Simulation summary

Within transition-state theory on RPBE with r2SCAN+rVV10's prefactor, a single Pt adatom on Mo(211) (remark: the same calculation in r2SCAN+rVV10 missed its lab check on barriers; the prefactor is assumed, and may be tenfold off) is found to have an exchange frequency per pathway with a surface atom at 25 °C of 1.4e-11 s⁻¹, an exchange frequency per pathway with a surface atom at 100 °C of 5.7e-07 s⁻¹, an exchange frequency per pathway with a surface atom at 250 °C of 0.11 s⁻¹ and an exchange frequency per pathway with a surface atom at 400 °C of 88 s⁻¹.